When Bi$_{2}$ZnSe$_{4}$ (bismuth zinc selenide) [#12] is calculated with r2SCAN+rVV10 shifted to the HSE06 gap, the refractive index at long wavelengths is 3.70, the electronic permittivity is 13.7, the refractive index at 589 nm is 4.90, the birefringence at long wavelengths is 0.339, the birefringence at 589 nm is 0.782 and the onset of direct absorption at 1 per μm is 1.67 eV.
We ran r2SCAN shifted to the HSE06 gap on CsClF$_{4}$ [#140] and found that its refractive index at long wavelengths is 1.58, its electronic permittivity is 2.49, its refractive index at 589 nm is 1.60, its birefringence at long wavelengths is 0.148, its birefringence at 589 nm is 0.159 and its Abbe number is 35.
When HgAs$_{2}$O$_{6}$ [#162] is calculated with r2SCAN shifted to the HSE06 gap, the refractive index at long wavelengths is 2.00, the electronic permittivity is 4.01, the refractive index at 589 nm is 2.05, the birefringence at long wavelengths is 0.003, the birefringence at 589 nm is 0.002 and the Abbe number is 28.
We ran r2SCAN+rVV10 shifted to the HSE06 gap on Ga2HfCl6 [P-31m] and found that its refractive index at long wavelengths is 1.99, its electronic permittivity is 3.95, its refractive index at 589 nm is 2.07, its birefringence at long wavelengths is 0.177, its birefringence at 589 nm is 0.229 and its Abbe number is 15.
When Sc2Se3 [Fddd] is calculated with r2SCAN shifted to the HSE06 gap, the refractive index at long wavelengths is 2.83, the electronic permittivity is 8.02, the refractive index at 589 nm is 3.32, the birefringence at long wavelengths is 0.014, the birefringence at 589 nm is 0.063 and the onset of direct absorption at 1 per μm is 2.31 eV.
When Ra$_{2}$Cu(PO$_{4}$)$_{2}$ [#12] is calculated with r2SCAN shifted to the HSE06 gap, the refractive index at long wavelengths is 1.64, the electronic permittivity is 2.68, the refractive index at 589 nm is 1.65, the birefringence at long wavelengths is 0.067, the birefringence at 589 nm is 0.084 and the Abbe number is 44.
When KBr$_{2}$F$_{11}$ [#140] is calculated with r2SCAN shifted to the HSE06 gap, the refractive index at long wavelengths is 1.64, the electronic permittivity is 2.68, the refractive index at 589 nm is 1.68, the birefringence at long wavelengths is 0.036, the birefringence at 589 nm is 0.056 and the Abbe number is 19.
When Ca$_{2}$Zn(PO$_{4}$)$_{2}$·2H$_{2}$O [#2] is calculated with r2SCAN shifted to the HSE06 gap, the refractive index at long wavelengths is 1.66, the electronic permittivity is 2.76, the refractive index at 589 nm is 1.67, the birefringence at long wavelengths is 0.028, the birefringence at 589 nm is 0.029 and the Abbe number is 78.
When lanthanum orthoantimonate (LaSbO$_{4}$) [#88] is calculated with r2SCAN shifted to the HSE06 gap, the refractive index at long wavelengths is 1.95, the electronic permittivity is 3.79, the refractive index at 589 nm is 1.98, the birefringence at long wavelengths is 0.022, the birefringence at 589 nm is 0.022 and the Abbe number is 36.
When PuKCl5 [C2/c, No. 15] is calculated with r2SCAN+rVV10 shifted to the HSE06 gap, the refractive index at long wavelengths is 1.79, the electronic permittivity is 3.21, the refractive index at 589 nm is 1.85, the birefringence at long wavelengths is 0.080, the birefringence at 589 nm is 0.081 and the onset of direct absorption at 1 per μm is 2.70 eV.
When RbCu$_{2}$PuBr$_{6}$ (rubidium copper plutonium bromide) [#148] is calculated with r2SCAN+rVV10 shifted to the HSE06 gap, the refractive index at long wavelengths is 1.78, the electronic permittivity is 3.16, the refractive index at 589 nm is 1.83, the birefringence at long wavelengths is 0.108, the birefringence at 589 nm is 0.135 and the Abbe number is 14.
We ran r2SCAN shifted to the HSE06 gap with spin–orbit coupling on Cs$_{2}$TlAsF$_{6}$ [#225] and found that its refractive index at long wavelengths is 1.77, its electronic permittivity is 3.13, its refractive index at 589 nm is 1.83, its Abbe number is 14, its onset of direct absorption at 1 per μm is 2.96 eV and its theoretical onset above band gap is 0.07 eV.
We ran r2SCAN shifted to the HSE06 gap with spin–orbit coupling on Li$_{2}$Pb$_{3}$HfS$_{6}$ (lithium lead hafnium sulfide) [#12] and found that its refractive index at long wavelengths is 2.97, its electronic permittivity is 8.82, its refractive index at 589 nm is 3.44, its birefringence at long wavelengths is 0.266, its birefringence at 589 nm is 0.442 and its onset of direct absorption at 1 per μm is 2.11 eV.
When La$_{2}$SiO$_{4}$I$_{2}$ [#2] is calculated with r2SCAN+rVV10 shifted to the HSE06 gap, the refractive index at long wavelengths is 1.97, the electronic permittivity is 3.88, the refractive index at 589 nm is 2.02, the birefringence at long wavelengths is 0.043, the birefringence at 589 nm is 0.048 and the Abbe number is 27.
When UAg3I2Br6 [C2/m, No. 12] is calculated with r2SCAN+U shifted to the HSE06 gap, the refractive index at long wavelengths is 2.22, the electronic permittivity is 4.93, the refractive index at 589 nm is 2.04, the birefringence at long wavelengths is 0.195, the birefringence at 589 nm is 0.376 and the onset of direct absorption at 1 per μm is 1.60 eV.
We ran r2SCAN shifted to the HSE06 gap on Zr$_{2}$Ni$_{2}$AlSb (zirconium nickel aluminum antimonide) [#122] and found that its refractive index at long wavelengths is 4.51, its electronic permittivity is 20.4, its refractive index at 589 nm is 4.70, its birefringence at long wavelengths is 0.008, its birefringence at 589 nm is 0.413 and its onset of direct absorption at 1 per μm is 0.77 eV.
When Ba$_{3}$Al$_{2}$ZrO$_{8}$ (barium aluminum zirconium oxide) [#164] is calculated with r2SCAN shifted to the HSE06 gap, the refractive index at long wavelengths is 1.87, the electronic permittivity is 3.50, the refractive index at 589 nm is 1.90, the birefringence at long wavelengths is 0.041, the birefringence at 589 nm is 0.043 and the Abbe number is 41.
When Na$_{2}$MnRh$_{2}$Se$_{6}$ (sodium manganese rhodium selenide) [#12] is calculated with r2SCAN shifted to the HSE06 gap, the refractive index at long wavelengths is 3.67, the electronic permittivity is 13.4, the refractive index at 589 nm is 3.59, the birefringence at long wavelengths is 0.970, the birefringence at 589 nm is 1.072 and the onset of direct absorption at 1 per μm is 0.85 eV.
When In3AlN4 [Cm] is calculated with r2SCAN shifted to the HSE06 gap, the refractive index at long wavelengths is 2.44, the electronic permittivity is 5.97, the refractive index at 589 nm is 2.57, the birefringence at long wavelengths is 0.048, the birefringence at 589 nm is 0.159 and the onset of direct absorption at 1 per μm is 1.49 eV.
When Li5AlCl8 [Cmmm] is calculated with r2SCAN shifted to the HSE06 gap, the refractive index at long wavelengths is 1.71, the electronic permittivity is 2.91, the refractive index at 589 nm is 1.72, the birefringence at long wavelengths is 0.007, the birefringence at 589 nm is 0.008 and the Abbe number is 53.
When MnIn$_{2}$SnCl$_{6}$ (manganese indium tin chloride) [#148] is calculated with r2SCAN+U+rVV10 shifted to the HSE06 gap, the refractive index at long wavelengths is 2.11, the electronic permittivity is 4.43, the refractive index at 589 nm is 2.20, the birefringence at long wavelengths is 0.047, the birefringence at 589 nm is 0.046 and the Abbe number is 15.
When FrEuCl$_{3}$ (francium europium chloride) [#127] is calculated with r2SCAN+rVV10 shifted to the HSE06 gap, the refractive index at long wavelengths is 1.68, the electronic permittivity is 2.83, the refractive index at 589 nm is 1.72, the birefringence at long wavelengths is 0.004, the birefringence at 589 nm is 0.006 and the Abbe number is 21.
We ran r2SCAN+U shifted to the HSE06 gap on ZnNi2O4 [P1] and found that its refractive index at long wavelengths is 2.85, its electronic permittivity is 8.14, its refractive index at 589 nm is 3.30, its birefringence at long wavelengths is 0.112, its birefringence at 589 nm is 0.324 and its onset of direct absorption at 1 per μm is 1.56 eV.
When Tl$_{4}$SnS$_{3}$ (thallium tin sulfide) [#130] is calculated with r2SCAN+rVV10 shifted to the HSE06 gap, the refractive index at long wavelengths is 3.46, the electronic permittivity is 11.9, the refractive index at 589 nm is 4.21, the birefringence at long wavelengths is 0.195, the birefringence at 589 nm is 0.379 and the onset of direct absorption at 1 per μm is 1.48 eV.